{"compound": "MoSn2S2Se4", "space_group": "P-3m1", "system": "at 4.5 GPa", "method": "rSCAN", "remark": "doubtful", "density of states within about 0.2 eV of the Fermi level [states/eV per atom]": 0.167}
{"compound": "HgZnF₄", "space_group": "Cmmm, no. 65", "method": "SevenNet-0 (machine-learned potential)", "shear modulus (Hill average) [GPa]": 15.88, "Young's modulus (Hill average) [GPa]": 44.86}
{"compound": "Li5Cl4Br", "space_group": "Immm", "system": "-1.2% biaxial strain in the (010) plane", "method": "CHGNet 0.3.0+D3(BJ) (machine-learned potential)", "energy relative to the unstrained cell [meV/atom]": 1.217, "mean in-plane stress, positive in tension [GPa]": -0.955}
{"compound": "SrZrO₂I₂", "space_group": "P4mm, no. 99", "method": "HSE06@PBE", "computed smallest direct gap [eV]": 3.414}
{"compound": "InAlP₂", "space_group": "P3m1, no. 156", "method": "DFT-PBE", "remark": "without LO-TO splitting", "highest zone-center phonon frequency [cm-1]": 401}
{"compound": "HgZnS₂", "space_group": "P3m1, no. 156", "system": "at p = 1 GPa", "method": "Stillinger-Weber (force field)", "lowest optical phonon at the zone centre (negative if imaginary) [cm⁻¹]": 77.97}
{"compound": "Mg2CdZnO4", "space_group": "Pm", "system": "-0.8% biaxial strain in the (001) plane", "method": "HSE06@PBE", "computed smallest direct gap [eV]": 2.775}
{"compound": "cubic ZrC", "lab value": "zone-centre TO phonon = 13 THz (zone-centre optical mode, TO and LO not distinguished)", "method": "DFT-PBEsol", "remark": "without LO-TO splitting", "highest zone-center phonon frequency [cm-1]": 443}
{"compound": "Ta₂Si₃C₂Ge₃", "space_group": "R3m, no. 160", "method": "DFT-r2SCAN", "computed band gap [eV]": 0.00}
{"compound": "RhPtCu6", "space_group": "P-6m2", "method": "MACE-MPA-0 (machine-learned potential)", "volume [Å³/atom]": 12.8}
{"compound": "BaSrTi₂O₆", "space_group": "Pm, no. 6", "system": "-3% strain applied along the [100] axis", "method": "LDA+U", "mean electron effective mass [m_e]": 0.66}
{"compound": "In₄BrClI₂", "space_group": "Cm, no. 8", "system": "at p = 1 GPa", "method": "DFT-PBEsol", "lattice constant a [Å]": 15.08, "lattice constant b [Å]": 4.477, "lattice constant c [Å]": 9.034, "density [g/cm³]": 5.596, "mean distance to the nearest neighbour [Å]": 3.043, "shortest distance from In to its first shell of neighbours [Å]": 2.915}
{"compound": "WZr3Si4", "space_group": "Pm", "method": "PET-MAD-S 1.6 (machine-learned potential)", "bulk modulus [GPa]": 158}
{"compound": "GaBAsP", "space_group": "R3m, no. 160", "system": "-0.75% strain applied along the [1-100] axis", "method": "r2SCAN+rVV10", "remark": "without LO-TO splitting", "highest zone-center phonon frequency [cm-1]": 719}
{"compound": "GeSi₃O₈", "space_group": "P2/m, no. 10", "system": "in the SnSi₃O₈ lattice", "method": "DFT-r2SCAN", "computed smallest direct gap [eV]": 3.769}
{"compound": "Sn₃STe₂", "space_group": "P-3m1, no. 164", "system": "+2% strain applied along the [0001] axis", "method": "SevenNet-0 (machine-learned potential)", "energy relative to the unstrained cell [meV/atom]": 1.117, "uniaxial stress, positive in tension [GPa]": 0.627}